[r²SCAN+rVV10] C4H4BrN2NaO3 (space group C2/c): mean Bader basin volume V_Bader of Na = 8.6 Å3, mean Bader basin volume V_Bader of C = 5.7 Å3, mean Bader basin volume V_Bader of O = 17.7 Å3, mean Bader basin volume V_Bader of N = 13.5 Å3, mean Bader basin volume V_Bader of H = 4.0 Å3, mean Bader basin volume V_Bader of Br = 41.3 Å3
[r²SCAN+rVV10] K2Pb2TeSe2 (space group C2/m): mean Bader basin volume V_Bader of K = 22.8 Å3, mean Bader basin volume V_Bader of Pb = 34.2 Å3, mean Bader basin volume V_Bader of Te = 56.2 Å3, mean Bader basin volume V_Bader of Se = 39.8 Å3
[r²SCAN] AuIrSe4 (space group P2/m): mean Bader basin volume V_Bader of Au = 22.6 Å3, mean Bader basin volume V_Bader of Ir = 17.6 Å3, mean Bader basin volume V_Bader of Se = 23.1 Å3
[r²SCAN] CsVO2(SO4) (space group Pbcm): mean Bader basin volume V_Bader of Cs = 36.1 Å3, mean Bader basin volume V_Bader of V = 7.1 Å3, mean Bader basin volume V_Bader of S = 3.6 Å3, mean Bader basin volume V_Bader of O = 16.7 Å3
[r²SCAN] La3Pt2Ga9 (space group Immm): mean Bader basin volume V_Bader of La = 21.8 Å3, mean Bader basin volume V_Bader of Pt = 23.9 Å3, mean Bader basin volume V_Bader of Ga = 18.4 Å3
[r²SCAN] LaIr2Si2 (space group I4/mmm): mean Bader basin volume V_Bader of La = 19.8 Å3, mean Bader basin volume V_Bader of Ir = 21.4 Å3, mean Bader basin volume V_Bader of Si = 12.8 Å3
[r²SCAN+U+rVV10] Mn(SO4)(OH)·2H2O (space group P21/c): mean Bader basin volume V_Bader of Mn = 7.9 Å3, mean Bader basin volume V_Bader of H = 1.6 Å3, mean Bader basin volume V_Bader of S = 3.4 Å3, mean Bader basin volume V_Bader of O = 15.3 Å3
[r²SCAN] NpP2BrO8 (space group P-1): mean Bader basin volume V_Bader of Np = 15.5 Å3, mean Bader basin volume V_Bader of P = 2.9 Å3, mean Bader basin volume V_Bader of Br = 33.3 Å3, mean Bader basin volume V_Bader of O = 16.9 Å3
[r²SCAN] Zr2TaNbGe2 (space group Immm): mean Bader basin volume V_Bader of Zr = 15.9 Å3, mean Bader basin volume V_Bader of Ta = 17.4 Å3, mean Bader basin volume V_Bader of Nb = 16.4 Å3, mean Bader basin volume V_Bader of Ge = 23.1 Å3
[r²SCAN] SrCa3Si2 (space group Pmc21): mean Bader basin volume V_Bader of Sr = 22.3 Å3, mean Bader basin volume V_Bader of Ca = 16.5 Å3, mean Bader basin volume V_Bader of Si = 51.1 Å3
[r²SCAN+rVV10] CsTmZnTe3 (space group Cmcm): mean Bader basin volume V_Bader of Cs = 38.8 Å3, mean Bader basin volume V_Bader of Tm = 16.3 Å3, mean Bader basin volume V_Bader of Zn = 16.2 Å3, mean Bader basin volume V_Bader of Te = 46.0 Å3
[r²SCAN] SrAu5Sn2 (space group Immm): mean Bader basin volume V_Bader of Sr = 19.9 Å3, mean Bader basin volume V_Bader of Au = 24.0 Å3, mean Bader basin volume V_Bader of Sn = 21.0 Å3
[r²SCAN] Fe3InSnS2 (space group R-3m): mean Bader basin volume V_Bader of Fe = 12.2 Å3, mean Bader basin volume V_Bader of In = 19.7 Å3, mean Bader basin volume V_Bader of Sn = 21.3 Å3, mean Bader basin volume V_Bader of S = 20.6 Å3
[r²SCAN] Mg2Rh2Ge (space group P4/mbm): mean Bader basin volume V_Bader of Mg = 6.1 Å3, mean Bader basin volume V_Bader of Rh = 25.6 Å3, mean Bader basin volume V_Bader of Ge = 19.0 Å3
[r²SCAN+rVV10] CsPbScI6 (space group P312): mean Bader basin volume V_Bader of Cs = 41.1 Å3, mean Bader basin volume V_Bader of Pb = 26.9 Å3, mean Bader basin volume V_Bader of Sc = 11.5 Å3, mean Bader basin volume V_Bader of I = 54.3 Å3
[r²SCAN+rVV10] Ba2MgZnBi4 (space group I-4m2): mean Bader basin volume V_Bader of Ba = 29.3 Å3, mean Bader basin volume V_Bader of Mg = 7.5 Å3, mean Bader basin volume V_Bader of Zn = 20.7 Å3, mean Bader basin volume V_Bader of Bi = 43.8 Å3
[r²SCAN] HfZrPd2 (space group Amm2): mean Bader basin volume V_Bader of Hf = 14.6 Å3, mean Bader basin volume V_Bader of Zr = 14.3 Å3, mean Bader basin volume V_Bader of Pd = 23.0 Å3
[r²SCAN] Hf3Ir2Ga3 (space group P-62m): mean Bader basin volume V_Bader of Hf = 13.3 Å3, mean Bader basin volume V_Bader of Ir = 22.7 Å3, mean Bader basin volume V_Bader of Ga = 19.2 Å3
[r²SCAN] Cu2GeSe4 (space group I-42m): mean Bader basin volume V_Bader of Cu = 14.3 Å3, mean Bader basin volume V_Bader of Ge = 16.0 Å3, mean Bader basin volume V_Bader of Se = 28.3 Å3
[r²SCAN] Sr2HfTcO6 (space group Fm-3m): mean Bader basin volume V_Bader of Sr = 16.6 Å3, mean Bader basin volume V_Bader of Hf = 9.5 Å3, mean Bader basin volume V_Bader of Tc = 10.1 Å3, mean Bader basin volume V_Bader of O = 13.2 Å3
[r²SCAN+U+rVV10] KTl2CrCl6 (space group P21/c): mean Bader basin volume V_Bader of K = 19.9 Å3, mean Bader basin volume V_Bader of Tl = 31.4 Å3, mean Bader basin volume V_Bader of Cr = 9.1 Å3, mean Bader basin volume V_Bader of Cl = 30.3 Å3
[r²SCAN] HgVTeO6 (space group C2/c): mean Bader basin volume V_Bader of Hg = 20.2 Å3, mean Bader basin volume V_Bader of V = 7.0 Å3, mean Bader basin volume V_Bader of Te = 8.9 Å3, mean Bader basin volume V_Bader of O = 13.9 Å3
[r²SCAN+rVV10] CsCaHgBr5 (space group C2/c): mean Bader basin volume V_Bader of Cs = 39.0 Å3, mean Bader basin volume V_Bader of Ca = 13.8 Å3, mean Bader basin volume V_Bader of Hg = 26.5 Å3, mean Bader basin volume V_Bader of Br = 42.0 Å3
[r²SCAN+U] SrNp(PO4)2 (space group Cmce): mean Bader basin volume V_Bader of Sr = 16.2 Å3, mean Bader basin volume V_Bader of Np = 15.7 Å3, mean Bader basin volume V_Bader of P = 2.8 Å3, mean Bader basin volume V_Bader of O = 14.9 Å3